Simulation summary

formula & case & functional & remark & result \\
\hline
gas-phase dissociative electron attachment e⁻ + AlMe2(nBu) → AlMe(nBu) + CH3⁻ & - & CCSD(T)//ωB97X-D3(BJ) & not checked against measurements & 0 K thermochemical limit for the reaction 3.50 eV \\
tetragonal (P42/nmc) HfO2 with In on 6.25% of the cation sites and compensating vacancies on 1.56% of the O sites & clamped to the polar phase's (111) plane at 0% biaxial strain, in its own lowest orientation, one quasi-random Hf30In2O63 cell & DFT (r2SCAN) & the same calculation in r2SCAN+rVV10 missed its lab check; the tetragonal cell is distorted, and is tetragonal only on average & average clamped static dielectric constant 30.4; out-of-plane static dielectric constant (constant strain, fourfold axis ~55° from the surface normal) 32.1; ε$_{min}$^S (static, smallest principal value) 18.8; ε$_2$^S (static, ε$_1$^S ≤ ε$_2$^S ≤ ε$_3$^S, principal values) 34.0; maximum principal static dielectric constant, strain-clamped 38.3 \\
an isolated pair of neutral Zn and Pb atoms & lowest electronic state found, relative to the separate atoms & scalar-relativistic CCSD(T) & not checked against measurements; lacks spin-orbit coupling, which matters here & E$_{int}$ at R = 1.8 Å 5.751 eV; E$_{int}$ at R = 2 Å 2.014 eV; E$_{int}$ at R = 2.2 Å 0.391 eV; E$_{int}$ at R = 2.4 Å -0.265 eV \\
a free-standing (101) film of 5 cation layers cut from tetragonal (P42/nmc) Hf0.5Zr0.5O2 & indexed on a 3.6 × 3.6 × 5.2 Å cell, Hf and Zr in alternate planes, in-plane lattice relaxed, with areas as cut, bare & r2SCAN+rVV10 & not checked against measurements; the k-mesh can miss a band edge & electron affinity from the bulk band edge for the surface with the higher vacuum level 3.02 eV; electron affinity χ of the lower-E$_{vac}$ face, referenced to the bulk conduction band minimum 2.88 eV \\